Calculated properties

With DFT (LDA), we obtain for Co3Fe3LiP4 [P-6m2, no. 187] a magnetization M of 0.0 μ_B/atom.

Calculations on Br6Hg2Mn [P-31m, no. 162] with r2SCAN+U+rVV10 yield a magnetization M of 0.0 μ_B/atom.

With r2SCAN+rVV10, we obtain for AgSeTl [P-62m, no. 189] a magnetization M of 0.0 μ_B/atom.

With DFT-PBEsol, we obtain for Rh4Sb13Y9Zr4 [Imm2, no. 44] a magnetization M of 0.0 μ_B/atom.

Calculations on CuDyGe2Pt [I-4m2, no. 119] with DFT-PBE (remark: 4f moments left out) yield a magnetization M of 0.0 μ_B/atom.

With r2SCAN+U, we obtain for Ba4Fe3O7 [Immm, no. 71] a magnetization M of 0.0 μ_B/atom.

Calculations on YHfPt2In [P42/mnm] with DFT-r2SCAN yield a magnetization M of 0.0 μ_B/atom.

Calculations on Bi2K2LiLu [P-4m2, no. 115] with r2SCAN+rVV10 yield a magnetization M of 0.0 μ_B/atom.

With DFT-r2SCAN, we obtain for AuNdPd2 [P4/mmm, no. 123] (remark: 4f moments left out) a magnetization M of 0.0 μ_B/atom.

Calculations on CsK2 [P63/mmc] with DFT-r2SCAN yield a magnetization M of 0.0 μ_B/atom.

With PBE0, we obtain for BaF6Sr2 [P-3m1, no. 164] a magnetization M of 0.0 μ_B/atom.

Calculations on BaN9PSi5 [Cm, no. 8] with DFT-r2SCAN yield a magnetization M of 0.0 μ_B/atom.